Simulation summary

scalar-relativistic r2SCAN gives a neutral He atom interacting with a neutral Zr atom in vacuum (lowest electronic state found, the interaction energy over the bare nuclei's repulsion) (remark: not checked against measurements) a screening function (0.3 Å apart) of 0.189, a screening function (0.35 Å apart) of 0.159, a screening function (0.4 Å apart) of 0.133, a screening function (0.45 Å apart) of 0.111 and a screening function (0.5 Å apart) of 0.0923. scalar-relativistic r2SCAN predicts that an isolated pair of neutral B and Lu atoms (lowest electronic state found, the interaction energy over the bare nuclei's repulsion) (remark: not checked against measurements) has a screening function (0.45 Å apart) of 0.0670, a screening function (0.5 Å apart) of 0.0540, a screening function (0.6 Å apart) of 0.0363, a screening function (0.7 Å apart) of 0.0249, a screening function (0.8 Å apart) of 0.0169 and a screening function (0.9 Å apart) of 0.0113. scalar-relativistic r2SCAN gives an isolated pair of neutral Mg and Al atoms (lowest electronic state found, the interaction energy over the bare nuclei's repulsion) (remark: not checked against measurements) a screening function (0.8 Å apart) of 0.0357, a screening function (0.9 Å apart) of 0.0255, a screening function (1 Å apart) of 0.0190, a screening function (1.1 Å apart) of 0.0146, a screening function (1.2 Å apart) of 0.0116 and a screening function (1.3 Å apart) of 0.00935. scalar-relativistic r2SCAN predicts that a neutral Ar atom interacting with a neutral Hf atom in vacuum (lowest electronic state found, the interaction energy over the bare nuclei's repulsion) (remark: not checked against measurements; lacks spin-orbit coupling, which matters here) has a screening function (2.8 Å apart) of 4.08e-05, a screening function (3 Å apart) of 2.75e-05, a screening function (3.25 Å apart) of 1.81e-05 and a screening function (3.5 Å apart) of 1.15e-05. scalar-relativistic r2SCAN gives a neutral Mg atom interacting with a neutral Co atom in vacuum (lowest electronic state found, the interaction energy over the bare nuclei's repulsion) (remark: not checked against measurements; r2SCAN's free Co atom has a configuration that isn't the lowest in CCSD(T)) a screening function (0.8 Å apart) of 0.0241, a screening function (0.9 Å apart) of 0.0165, a screening function (1 Å apart) of 0.0112, a screening function (1.1 Å apart) of 0.00768, a screening function (1.2 Å apart) of 0.00538 and a screening function (1.3 Å apart) of 0.00387. scalar-relativistic r2SCAN gives a neutral Si atom interacting with a neutral La atom in vacuum (lowest electronic state found, the interaction energy over the bare nuclei's repulsion) (remark: not checked against measurements; r2SCAN's free La atom has a configuration that isn't the lowest in CCSD(T)) a screening function (1.6 Å apart) of 0.00160, a screening function (1.8 Å apart) of 0.000470, a screening function (2 Å apart) of -0.000165 and a screening function (2.2 Å apart) of -0.000498. scalar-relativistic r2SCAN gives a neutral Be atom interacting with a neutral Au atom in vacuum (lowest electronic state found, the interaction energy over the bare nuclei's repulsion) (remark: not checked against measurements) a screening function (1 Å apart) of 0.00880, a screening function (1.1 Å apart) of 0.00585, a screening function (1.2 Å apart) of 0.00377, a screening function (1.3 Å apart) of 0.00226, a screening function (1.4 Å apart) of 0.00116 and a screening function (1.5 Å apart) of 0.000358. scalar-relativistic r2SCAN predicts that a neutral Xe atom interacting with a neutral Cs atom in vacuum (lowest electronic state found, the interaction energy over the bare nuclei's repulsion) (remark: not checked against measurements) has a screening function (3.75 Å apart) of 7.25e-06 and a screening function (4 Å apart) of 3.68e-06. scalar-relativistic r2SCAN gives a neutral Sr atom interacting with a neutral Os atom in vacuum (lowest electronic state found, the interaction energy over the bare nuclei's repulsion) (remark: not checked against measurements; lacks spin-orbit coupling, which matters here) a screening function (1.8 Å apart) of 0.000125, a screening function (2 Å apart) of -1.64e-05 and a screening function (2.2 Å apart) of -7.29e-05. scalar-relativistic r2SCAN gives a neutral Ni atom interacting with a neutral As atom in vacuum (lowest electronic state found, the interaction energy over the bare nuclei's repulsion) (remark: not checked against measurements) a screening function (0.25 Å apart) of 0.179, a screening function (0.3 Å apart) of 0.141, a screening function (0.35 Å apart) of 0.110, a screening function (0.4 Å apart) of 0.0852, a screening function (0.45 Å apart) of 0.0672 and a screening function (0.5 Å apart) of 0.0542. scalar-relativistic r2SCAN predicts that a neutral Ge atom interacting with a neutral Y atom in vacuum (lowest electronic state found, the interaction energy over the bare nuclei's repulsion) (remark: not checked against measurements) has a screening function (1.3 Å apart) of 0.00309, a screening function (1.4 Å apart) of 0.00217, a screening function (1.5 Å apart) of 0.00149, a screening function (1.6 Å apart) of 0.00100, a screening function (1.8 Å apart) of 0.000364 and a screening function (2 Å apart) of 3.95e-07. scalar-relativistic r2SCAN gives a neutral Ti atom interacting with a neutral Bi atom in vacuum (lowest electronic state found, the interaction energy over the bare nuclei's repulsion) (remark: not checked against measurements; r2SCAN's free Ti atom has a configuration that isn't the lowest in CCSD(T); lacks spin-orbit coupling, which matters here) a screening function (1.1 Å apart) of 0.00564, a screening function (1.2 Å apart) of 0.00417, a screening function (1.3 Å apart) of 0.00302, a screening function (1.4 Å apart) of 0.00218, a screening function (1.5 Å apart) of 0.00157 and a screening function (1.6 Å apart) of 0.00110. scalar-relativistic r2SCAN gives an isolated pair of neutral Sc and Mn atoms (lowest electronic state found, the interaction energy over the bare nuclei's repulsion) (remark: not checked against measurements) a screening function (1.1 Å apart) of 0.00473, a screening function (1.2 Å apart) of 0.00295, a screening function (1.3 Å apart) of 0.00174, a screening function (1.4 Å apart) of 0.000904, a screening function (1.5 Å apart) of 0.000407 and a screening function (1.6 Å apart) of 0.000148. scalar-relativistic r2SCAN gives a neutral Mn atom interacting with a neutral Tl atom in vacuum (lowest electronic state found, the interaction energy over the bare nuclei's repulsion) (remark: not checked against measurements) a screening function (0.3 Å apart) of 0.114, a screening function (0.35 Å apart) of 0.0882, a screening function (0.4 Å apart) of 0.0686, a screening function (0.45 Å apart) of 0.0545, a screening function (0.5 Å apart) of 0.0439 and a screening function (0.6 Å apart) of 0.0286. scalar-relativistic r2SCAN gives a neutral Li atom interacting with a neutral Sc atom in vacuum (lowest electronic state found, the interaction energy over the bare nuclei's repulsion) (remark: not checked against measurements) a screening function (0.7 Å apart) of 0.0584, a screening function (0.8 Å apart) of 0.0440, a screening function (0.9 Å apart) of 0.0323, a screening function (1 Å apart) of 0.0232, a screening function (1.1 Å apart) of 0.0165 and a screening function (1.2 Å apart) of 0.0118. scalar-relativistic r2SCAN gives a neutral Li atom interacting with a neutral Os atom in vacuum (lowest electronic state found, the interaction energy over the bare nuclei's repulsion) (remark: not checked against measurements; lacks spin-orbit coupling, which matters here) a screening function (1.3 Å apart) of 0.00274, a screening function (1.4 Å apart) of 0.00178, a screening function (1.5 Å apart) of 0.00106, a screening function (1.6 Å apart) of 0.000482, a screening function (1.8 Å apart) of -0.000397 and a screening function (2 Å apart) of -0.000968. scalar-relativistic r2SCAN predicts that a neutral As atom interacting with a neutral Hf atom in vacuum (lowest electronic state found, the interaction energy over the bare nuclei's repulsion) (remark: not checked against measurements) has a screening function (0.8 Å apart) of 0.0112 and a screening function (0.9 Å apart) of 0.00768. scalar-relativistic r2SCAN predicts that a neutral Be atom interacting with a neutral Bi atom in vacuum (lowest electronic state found, the interaction energy over the bare nuclei's repulsion) (remark: not checked against measurements; lacks spin-orbit coupling, which matters here) has a screening function (1.4 Å apart) of 0.00332, a screening function (1.5 Å apart) of 0.00230, a screening function (1.6 Å apart) of 0.00150, a screening function (1.8 Å apart) of 0.000427, a screening function (2 Å apart) of -0.000127 and a screening function (2.2 Å apart) of -0.000393. scalar-relativistic r2SCAN gives a neutral Se atom interacting with a neutral Hg atom in vacuum (lowest electronic state found, the interaction energy over the bare nuclei's repulsion) (remark: not checked against measurements) a screening function (2.4 Å apart) of -2.23e-05. scalar-relativistic r2SCAN predicts that a neutral K atom interacting with a neutral Ag atom in vacuum (lowest electronic state found, the interaction energy over the bare nuclei's repulsion) (remark: not checked against measurements) has a screening function (0.25 Å apart) of 0.182, a screening function (0.3 Å apart) of 0.145, a screening function (0.35 Å apart) of 0.115, a screening function (0.4 Å apart) of 0.0920, a screening function (0.45 Å apart) of 0.0748 and a screening function (0.5 Å apart) of 0.0616. scalar-relativistic r2SCAN gives a neutral P atom interacting with a neutral Tc atom in vacuum (lowest electronic state found, the interaction energy over the bare nuclei's repulsion) (remark: not checked against measurements) a screening function (0.2 Å apart) of 0.250, a screening function (0.25 Å apart) of 0.191, a screening function (0.3 Å apart) of 0.150, a screening function (0.35 Å apart) of 0.122, a screening function (0.4 Å apart) of 0.0996 and a screening function (0.45 Å apart) of 0.0800. scalar-relativistic r2SCAN gives a neutral Ne atom interacting with a neutral Pb atom in vacuum (lowest electronic state found, the interaction energy over the bare nuclei's repulsion) (remark: not checked against measurements) a screening function (0.6 Å apart) of 0.0361, a screening function (0.7 Å apart) of 0.0249 and a screening function (0.8 Å apart) of 0.0177. scalar-relativistic r2SCAN predicts that a neutral B atom interacting with a neutral Fe atom in vacuum (lowest electronic state found, the interaction energy over the bare nuclei's repulsion) (remark: not checked against measurements) has a screening function (0.1 Å apart) of 0.499, a screening function (0.125 Å apart) of 0.436, a screening function (0.15 Å apart) of 0.383, a screening function (0.2 Å apart) of 0.295, a screening function (0.25 Å apart) of 0.227 and a screening function (0.3 Å apart) of 0.177. scalar-relativistic r2SCAN gives a neutral Sc atom interacting with a neutral Xe atom in vacuum (lowest electronic state found, the interaction energy over the bare nuclei's repulsion) (remark: not checked against measurements) a screening function (1.2 Å apart) of 0.00665, a screening function (1.3 Å apart) of 0.00512, a screening function (1.4 Å apart) of 0.00394, a screening function (1.5 Å apart) of 0.00301, a screening function (1.6 Å apart) of 0.00229 and a screening function (1.8 Å apart) of 0.00131. scalar-relativistic r2SCAN predicts that a neutral Sr atom interacting with a neutral Au atom in vacuum (lowest electronic state found, the interaction energy over the bare nuclei's repulsion) (remark: not checked against measurements) has a screening function (2.4 Å apart) of -0.000133. scalar-relativistic r2SCAN gives a neutral F atom interacting with a neutral Re atom in vacuum (lowest electronic state found, the interaction energy over the bare nuclei's repulsion) (remark: not checked against measurements; lacks spin-orbit coupling, which matters here) a screening function (1.4 Å apart) of 0.000390, a screening function (1.5 Å apart) of -0.000158 and a screening function (1.6 Å apart) of -0.000509. scalar-relativistic r2SCAN gives a neutral Mn atom interacting with a neutral Xe atom in vacuum (lowest electronic state found, the interaction energy over the bare nuclei's repulsion) (remark: not checked against measurements) a screening function (0.3 Å apart) of 0.130, a screening function (0.35 Å apart) of 0.103, a screening function (0.4 Å apart) of 0.0824, a screening function (0.45 Å apart) of 0.0668, a screening function (0.5 Å apart) of 0.0535 and a screening function (0.6 Å apart) of 0.0346. scalar-relativistic r2SCAN predicts that an isolated pair of neutral Sn and Sb atoms (lowest electronic state found, the interaction energy over the bare nuclei's repulsion) (remark: not checked against measurements) has a screening function (0.35 Å apart) of 0.0896, a screening function (0.4 Å apart) of 0.0714, a screening function (0.45 Å apart) of 0.0584, a screening function (0.5 Å apart) of 0.0482, a screening function (0.6 Å apart) of 0.0329 and a screening function (0.7 Å apart) of 0.0224. scalar-relativistic r2SCAN predicts that an isolated pair of neutral Se and Mo atoms (lowest electronic state found, the interaction energy over the bare nuclei's repulsion) (remark: not checked against measurements) has a screening function (0.7 Å apart) of 0.0228, a screening function (0.8 Å apart) of 0.0161, a screening function (0.9 Å apart) of 0.0116, a screening function (1 Å apart) of 0.00830, a screening function (1.1 Å apart) of 0.00591 and a screening function (1.2 Å apart) of 0.00418. scalar-relativistic r2SCAN predicts that a neutral Ca atom interacting with a neutral Se atom in vacuum (lowest electronic state found, the interaction energy over the bare nuclei's repulsion) (remark: not checked against measurements) has a screening function (2 Å apart) of -0.000350 and a screening function (2.2 Å apart) of -0.000741. scalar-relativistic r2SCAN predicts that a neutral F atom interacting with a neutral Hf atom in vacuum (lowest electronic state found, the interaction energy over the bare nuclei's repulsion) (remark: not checked against measurements) has a screening function (0.5 Å apart) of 0.0503, a screening function (0.6 Å apart) of 0.0328 and a screening function (0.7 Å apart) of 0.0212. scalar-relativistic r2SCAN gives a neutral Si atom interacting with a neutral Rb atom in vacuum (lowest electronic state found, the interaction energy over the bare nuclei's repulsion) (remark: not checked against measurements) a screening function (0.5 Å apart) of 0.0718, a screening function (0.6 Å apart) of 0.0487, a screening function (0.7 Å apart) of 0.0343, a screening function (0.8 Å apart) of 0.0254, a screening function (0.9 Å apart) of 0.0195 and a screening function (1 Å apart) of 0.0150.